We ran HSE06-D3(BJ)//r²SCAN+rVV10 on the reaction O-H* + SiCl4 → O-SiCl3* + HCl (first ligand exchange) on OH-terminated α-Al2O3(0001) with a bridging-OH coverage of 15.3 per nm² (1.37 nm² cell) (remark: not checked against measurements) and found that its E_ads of the unreacted molecule (negative = bound) is -0.57 eV, its energy change on going from the separated reactants to the separated products is -0.52 eV and its E_rxn at the most stable site found (separated products vs. separated reactants) is -0.67 eV. We ran r²SCAN+rVV10 on the reaction O-H* + Ru(chd)(CO)3 → O-Ru(CO)3(chd·H)* (Ru(chd)(CO)3 = tricarbonyl(1,3-cyclohexadiene)ruthenium) at a full inhibitor layer of acetic acid (bound by AcOH + OH* → C2H3O2* + H2O; 0.7 per nm²) on methylated amorphous SiO2 with 2.8 Si-CH3/nm² and 1.4 OH/nm² (model of SiOCH) (1.45 nm² cell) (remark: not checked against measurements; a higher saddle may lie on the way; an unconfirmed saddle; one patch of a glass that a learned potential made; the slab may have a lower form) and found that its saddle-point energy relative to the isolated reactants is 2.26 eV, its reaction barrier from the adsorbed state is 2.84 eV and its change in transition-state energy due to the inhibitor (inhibited − uninhibited, most favorable site on each) is 1.64 eV. We ran r2SCAN on a Ga atom (bonded to 5 O; 3.79 Å from the defect) at an O vacancy (charge +2; the missing O was bonded to 2 In and 2 Zn; nearest metals In at 2.0 Å, Zn at 2.2 Å, Zn at 2.3 Å, Ga at 3.4 Å and Ga at 3.8 Å) in reduced-density amorphous InGaZnO4 (ρ = 5.24 g cm⁻³) (remark: such values missed their lab check; a learned potential made the glass; includes a lasting rearrangement of the glass) and found that its ⁷¹Ga quadrupole coupling C_Q (eQV_zz/h) is -15.2 MHz and its electric-field-gradient (EFG) asymmetry η is 0.50. We ran RPBE on O at the Ir/TaN coincidence phase boundary, (111) plane of Ir against the Ta-terminated (0001) plane of WC-type TaN (one solute atom per 1.02 nm², matched at 16:13 surface cells, rotated by 13.9°, TaN strained by 2.7% and 2.7%) (remark: not checked against measurements; an idealized interface, with no sites tried inside the TaN) and found that its solute binding energy at the most stable site relative to a substitutional site in bulk Ir, negative if bound is -4.25 eV. When the reaction MoCp(CO)3* → Mo(CO)3* + (Cp)* on Mo(110) is calculated with harmonic transition-state theory on rev-vdW-DF2 (remark: this method missed its lab check on barriers; DFT didn't follow the whole path), the log10 of the forward rate coefficient in s⁻¹ at 200 °C is -13.7, the log10 of the forward rate coefficient in s⁻¹ at 300 °C is -9.1, the log10 of the forward rate coefficient in s⁻¹ at 400 °C is -5.8 and the log10 kb (s⁻¹ per site, unit coverages) at 300 °C is -7.2. When a free-standing 0.96 nm diameter [2-1-10] nanowire of Os (space group P63/mmc) (14 atoms per repeat, 300 K, current along the wire) is calculated with PBEsol + non-self-consistent spin-orbit coupling on rescaled r²SCAN geometries (remark: not checked against measurements; functionals differ widely on its moments), the Sharvin conductance is 13.2 G₀, the G_ballistic/A is 1.44 ×10¹⁵ S/m², the ballistic conductance per area normalized to the bulk value is 1.27 and the (σ/τ)/(σ/τ)_bulk at equal constant τ is 0.773. We ran rev-vdW-DF2 on Cp adsorbed on Ru(0001) (remark: this method missed its lab check) and found that its reaction energy of formation from gaseous CH4 and gaseous H2 is 3.56 eV. We ran r²SCAN+rVV10 on the reaction Zr(NMe2)4 → Zr(NMe2)3* + NMe2* (Zr(NMe2)4 = tetrakis(dimethylamido)zirconium) on bare (110) face of tungsten (1.13 nm² cell) (remark: crowded by its periodic images) and found that its atoms-in-molecules (AIM) charge of the reacting Zr atom at the transition state is 1.94 e and its atoms-in-molecules (AIM) charge of the reacting N atom at the transition state is -1.17 e.